InVO4 (space group Cmcm), +0.75% shear strain between [010] and [001] / DFT-HSE06 / computed minimum vertical band gap 4.839 eV / E(ε) − E(0) 0.120 meV/atom / τ 0.375 GPa
La3Tl3S3TeSe2 (space group Cm), +3.6% shear strain between [100] and [010] / r2SCAN+rVV10 / computed minimum vertical band gap 2.022 eV
Ba3Mg2Cu2As4 (space group P-3m1, No. 164) / LAK / computed minimum vertical band gap 1.126 eV
In2AlGaS4 (space group I-42m, No. 121) / DFT-HSE06 / computed minimum vertical band gap 0.676 eV / directionally averaged hole effective mass (harmonic mean) 0.457 m_e